formula, case, functional, result
gaseous IrHCl3, name: trichlorohydridoiridium, ωB97X-D3(BJ), zero-point energy EZP 0.321 eV; lowest harmonic vibrational frequency 49 cm-1; maximum harmonic vibrational wavenumber 2537 cm-1
gaseous AlCl2(OtBu)⁺, "doublet, cation of: (tert-butoxo)dichloroaluminium", ωB97X-D3(BJ), zero-point energy EZP 3.468 eV
gaseous WH2Cl4⁻, "doublet, anion of: tetrachlorodihydridotungsten", ωB97X-D3(BJ), zero-point energy EZP 0.554 eV; lowest harmonic vibrational frequency 81 cm-1; maximum harmonic vibrational wavenumber 2134 cm-1
gaseous BCl2(NEtMe)⁺, "doublet, cation of: dichloro(ethylmethylamino)borane", ωB97X-D3(BJ), zero-point energy EZP 3.207 eV